[PBEsol+D3(BJ)] cubic spinel Ge3N4, -1.5% uniaxial deformation along [111]: energy difference ΔE with respect to the unstrained lattice = 3.814 meV atom⁻¹, applied uniaxial stress (σ > 0 for tension) = -8.065 GPa
[vdW-DF3-opt2] AlBiF6 [R-3] (remark: doubtful: it relaxed to a cell whose proportions differ from the given one's by over 8%): calculated minimum vertical band gap = 5.417 eV